{"formula": "bare β-Si3N4(0001)", "case": "Ta atom (bonded to 4 N and H, and to N of the surface) of intact adsorbed Ta(NtBu)(NEt2)3, coverage 0.67 per nm²", "xc": "r2SCAN ΔSCF on r2SCAN+rVV10 geometries", "remark": "its lab check passed, but had no case like this; the surface is metastable, as it has a lower form; its calibration, in a metal, may not carry over; less sure for a transition metal in a compound", "core-level Ta 4f7/2 binding energy (from the vacuum level of the adsorbate-free surface, calibrated to one measured line) [eV]": 30.64}
{"formula": "HfSiO4", "sg": "I41/amd", "case": "F on O's site next to N on O's site, charge +1, spin 1/2, about Cs symmetry, nucleus: F with 1 Si at 1.66 Å and 2 Hf at 2.31 to 2.61 Å, part of the defect, 2.58 Å from the atom with the most spin", "xc": "PBEsol on HSE06 geometries", "net spin on the atom (in its Voronoi cell) [electrons]": -0.001}